formula & case & method & remark & net Co growth per cycle (100 °C) [atoms/nm²] & net Si growth per cycle (100 °C) [atoms/nm²] & net Co growth per cycle (200 °C) [atoms/nm²] & net Si growth per cycle (200 °C) [atoms/nm²] & net Co growth per cycle (300 °C) [atoms/nm²] & net Si growth per cycle (300 °C) [atoms/nm²] \\
\hline
CoSi$_{2}$-on-CoSi$_{2}$(110) thermal ALD (Co/Si-terminated starting surface, Co(CO)$_{3}$(NO) pulse, then SiHCl$_{3}$ pulse, then H$_{2}$ pulse) & doses: 10 Pa for 2 s then 100 Pa for 10 s then 100 Pa for 10 s, with 5 s purges & a mean-field microkinetic model on RPBE//rev-vdW-DF2 (worse than guessing on published processes) & this model missed its lab check; the model has no sink for the precursor's carbon, so any that stays limits growth; some by-products' volatility is assumed; saturation is unsure, as dense layers rebuild the surface; no growth of CoSi2, with solid Si3N4 favoured; that may be false, as this functional puts deposition too far uphill & 0.00 & 0.00 & 0.00 & 0.00 & 0.083 & 0.00 \\